{"compound": "methylated amorphous SiO2 with 2.8 Si-CH3/nm² and 1.4 OH/nm² (model of SiOCH)", "system": "reaction C4H12NSi* + H2O → C4H13NOSi + H* at a full inhibitor layer of bis(dimethylamino)dimethylsilane (bound by SiMe2(NMe2)2 + H* → SiC4H12N* + C2H7N; 0.7 per nm²), lateral cell area 1.45 nm², under 10 Pa of gas", "method": "transition-state theory on ωB97M-V//r²SCAN+rVV10", "remark": "r2SCAN+rVV10 missed its lab check on layers' densities and losses; one patch of a glass that a learned potential made; the slab may have a lower form", "Arrhenius parameter Ea for the rate constant from the adsorbed state at 250 °C [eV]": 1.60, "log10 of the surface reaction rate constant relative to the adsorbed state, k in s⁻¹, T = 250 °C": -5.6, "log10 of the rate constant of the reverse reaction in s⁻¹ at 250 °C": -2.9, "Ea for desorption of the gaseous product (Arrhenius, 250 °C) [eV]": 0.74, "decadic logarithm of the rate constant for release of the gaseous product from the surface in s⁻¹ at 250 °C": 11.1, "log10 of the reaction probability per impingement at T = 250 °C": -18.2}
{"compound": "amorphous Al2O3 surface with an OH density of 7.2 nm⁻²", "system": "reaction [C2H3O2]* + Ru(tmm)(CO)3 → [C2H3O2]Ru(tmm)(CO)2* + CO (Ru(tmm)(CO)3 = tricarbonyl(trimethylenemethane)ruthenium) at a full inhibitor layer of acetic acid (bound by AcOH + OH* → C2H3O2* + H2O; 5.4 per nm²), lateral cell area 1.11 nm², under 10 Pa of gas", "method": "transition-state theory on r²SCAN+rVV10", "remark": "not checked against measurements; an unconfirmed saddle; one patch of a glass that a learned potential made; the reference layer relaxed to a lower form; the slab has a lower form; with estimated vibrations", "Arrhenius parameter Ea for the rate constant from the adsorbed state at 250 °C [eV]": 1.69, "log10(A / s⁻¹) for the reaction from the adsorbed state at 250 °C": 12.0, "log10 of the surface reaction rate constant relative to the adsorbed state, k in s⁻¹, T = 250 °C": -4.3, "log10 of the rate constant of the reverse reaction in s⁻¹ at 250 °C": 6.2, "log10 of the reaction probability per impingement at T = 250 °C": -17.6}